DFT results

Q: What does r2SCAN with HSE06 band edges give for Sr on Y's site in SrY2O4 (space group Pnma) (site 4c at 0.08 0.25 0.39) (remark: further charges may be stable)?
A: The number of unpaired electrons in the 0 charge state is 1 and the number of unpaired electrons in the -1 charge state is 0.00.